According to PET-OMat-S (machine-learned potential), orthorhombic Sr₂AuNi₂ (space group Immm) (remark: without LO-TO splitting) has a top optical phonon of 151 cm-1.
According to PBEsol, AgInAt4 (space group I-4) (+1.6% biaxial strain in the (001) plane, other dimensions held) (remark: without LO-TO splitting) has a top optical phonon of 150 cm-1.
At the vdW-DF-cx level, orthorhombic Ca₂SnSe₂S₂ (space group Pbam) shows a theoretical band gap of 0.2 eV.
At the AM05 level, hexagonal YNbN₂ (space group P6₃/mmc) shows a density of states within about 0.2 eV of the Fermi level of 0.021 states/eV per atom.
At the r²SCAN+D3(BJ) level, beta-cristobalite SiO2 (space group I-42d) (+3% biaxial strain in the (110) plane) shows an energy relative to the unstrained cell of 7.393 meV/atom and a mean in-plane stress, positive in tension of 2.651 GPa.
According to r²SCAN, cubic Co₃Si (space group Pm3̄m) (biaxially strained by -0.75% in the (111) plane) has a density of states within about 0.2 eV of the Fermi level of 0.851 states/eV per atom, a mean Fermi velocity of 3.291 10⁵ m/s, a spin polarisation near the Fermi level of -44.82 %, a largest spin moment on one atom of 1.546 μB, an energy relative to the unstrained cell of 1.733 meV/atom and a mean in-plane stress, positive in tension of -2.840 GPa.
At the PBEsol level, MgMnP (space group P4/nmm) shows a density of states within about 0.2 eV of the Fermi level of 0.509 states/eV per atom, a spin polarisation near the Fermi level of -30.61 % and a largest spin moment on one atom of 1.528 μB.
At the r²SCAN level, monoclinic CrIr₃ (space group P2/m) (remark: not the ground state) shows a volume of 14 Å³/atom.
At the PBEsol level, tetragonal Ca₃LaFe₄C₄ (space group I4mm) (biaxially strained by -0.5% in the (100) plane) (remark: without LO-TO splitting) shows a top optical phonon of 630 cm-1.
At the HSE06 level, orthorhombic Mo₂CuNi (space group Pmm2) (remark: without LO-TO splitting) shows a top optical phonon of 267 cm-1.
According to MS-PBEl, monoclinic NaTaOCl₄ (space group C2) (remark: doubtful: it includes the strain energy of another functional's geometry) has an energy of formation of -1.7 eV/atom.
At the PBEsol level, monoclinic gallium antimonate (space group P2/c) shows a shear modulus (Hill average) of 94.64 GPa, a Young's modulus (Hill average) of 244.3 GPa, a Poisson's ratio (Hill average) of 0.291, a longitudinal speed of sound in a polycrystal of 6.952 km/s and a transverse speed of sound in a polycrystal of 3.775 km/s.
According to r²SCAN+D3(BJ)-ATM, MgGa2SiO6 (space group I4/m) (remark: doubtful) has a mean electronic relative permittivity of 4.864 and a long-wavelength refractive index (mean over directions) of 2.205.
At the WC level, tetragonal TaCu₅ (space group P4/mmm) shows a volume of 13 Å³/atom.
At the r²SCAN level, monoclinic Cs₄SiGeS₆ (space group Cm) (at p = 4 GPa) shows a volume of 29 Å³/atom.
At the PBEsol level, cubic Ti₆Ga₂O (space group Fm3̄m) (remark: doubtful: the gap is so narrow that the bands may be crossed or inverted) shows a theoretical smallest direct gap of 0.114 eV.
At the G0W0+BSE level, rhombohedral cesium bromide (space group R3m) shows a binding energy of the lowest direct exciton of 0.839 eV, an energy of the lowest bright exciton of 6.097 eV and a refractive index at 589 nm with excitons of 1.663. Experiment gives CsBr (Pm-3m) a refractive index of 1.709 (single crystal, at 500 nm, 298 K).
At the r²SCAN+D3(BJ) level, monoclinic K₂Li₃I₅ (space group C2/m) (under +5.4% shear between [001] and [010]) shows an energy relative to the unstrained cell of 2.601 meV/atom and a shear stress of 0.458 GPa.
According to r²SCAN, hexagonal Hf₂Zr₂Al₃ (space group P6/mmm) has a lattice constant a of 5.384 Å, a lattice constant c of 5.419 Å, a density of 7.573 g/cm³ and a mean distance to the nearest neighbour of 2.792 Å.
According to r²SCAN, Al4TiO8 (space group C2/m) has a volume of 10 Å³/atom.
At the PBEsol level, monoclinic GaAlSe₃ (space group Cc) shows a mean electronic relative permittivity of 7.183 and a long-wavelength refractive index (mean over directions) of 2.680.
According to TM, trigonal Fe₂CoIr₆ (space group P3̄1m) has a density of states within about 0.2 eV of the Fermi level of 0.919 states/eV per atom, a spin polarisation near the Fermi level of -8.35 % and a largest spin moment on one atom of 2.676 μB.
At the B3PW91 level, rhombohedral MgSc₂GeO₆ (space group R3) shows a theoretical band gap of 6.5 eV.
At the r²SCAN level, hexagonal HfPdGa (space group P6̄m2) shows a density of 11.56 g/cm³, a mean distance to the nearest neighbour of 2.667 Å, a lattice constant a of 4.369 Å, a lattice constant c of 3.082 Å and a mean distance from the Pd site to its 3 nearest neighbours of 2.522 Å.
At the LAK level, trigonal Pb₃Sn₃S₄Se₂ (space group P3m1) (+1% uniaxial deformation along [0001]) (remark: doubtful: it relaxed to a cell whose proportions differ from the given one's by over 8%) shows a volume of 30 Å³/atom.
At the HSE06 level, tetragonal MnPtCu₂ (space group I4/mmm) (+3% uniaxial deformation along [110]) shows a volume of 14 Å³/atom.
At the r²SCAN+D4 level, Ba4P2FBr (space group P2/m) shows a lowest optical phonon at the zone centre (negative if imaginary) of -82.82 cm⁻¹.
According to EAM (force field), cubic copper (space group Fm3̄m) (under +5.4% shear between [001] and [110]) has an energy relative to the unstrained cell of 9.479 meV/atom and a shear stress of 4.697 GPa.
According to DD-RSH-CAM, tetragonal Ga₂SiS (space group I4̄2d) has a theoretical band gap of 2.1 eV.
According to HISS+SOC, hexagonal BaSr (space group P6₃/mmc) has a density of states within about 0.2 eV of the Fermi level of 1.185 states/eV per atom.
According to LDA, rhombohedral VGaF₆ (space group R3̄) (remark: doubtful: it relaxed to a cell whose proportions differ from the given one's by over 8%) has a net moment of 0.2 μB/atom.
At the BEEF-vdW level, B4P3Sb (space group P3m1) (+1% uniaxial strain along [1-100], other dimensions held) shows an energy relative to the unstrained cell of 1.296 meV/atom and a uniaxial stress, positive in tension of 3.201 GPa.